Calculated properties

Within r2SCAN on HSE06 geometries, the Be–Si complex (Be(Ga)–Si(Ga)) in monoclinic gallium oxide (charge +1, spin 1/2, on the Ga site with 4 O at a mean 1.84 Å and the Ga site with 4 O at a mean 1.84 Å, about Cs symmetry, nucleus: Ga with 4 O at 1.83 to 1.87 Å, 3.37 Å from the atom with the most spin, mean of 2 alike) (remark: the isotropic part lacks core polarization; in a test radical the isotropic part was over 25% off the all-electron value) is found to have an A_iso(⁶⁹Ga) of -6.47 MHz and a dipolar hyperfine coupling T(⁶⁹Ga) (A∥ = A_iso + 2T) of 0.39 MHz.
The Li–Mn complex (Li(Ga)–Mn(Ga)) in gallium nitride (charge +1, spin 1/2, about Cs symmetry, nucleus: Ga with 4 N at 1.92 to 1.96 Å, 6.12 Å from the atom with the most spin, mean of 2 alike) was studied in HSE (remark: the ground state is unsure; may not be the lowest state of this charge; may be spin-contaminated; the isotropic part lacks core polarization), where its A_iso(⁶⁹Ga) equals 93.9 MHz and its dipolar hyperfine coupling T(⁶⁹Ga) (A∥ = A_iso + 2T) equals 0.33 MHz.